DFT results

ordered IrPTe0.25Se0.75 [#146] (keeping the Ir4As4TeSe3 lattice) was studied in DFT (PBEsol) (remark: without LO-TO splitting), where its maximum zone-center phonon frequency (no LO-TO splitting) equals 375 cm⁻¹.